compound	space group	functional	vacuum work function [eV]
Ta₃W₂(112) surface	I4/mmm	r2SCAN+rVV10	4.43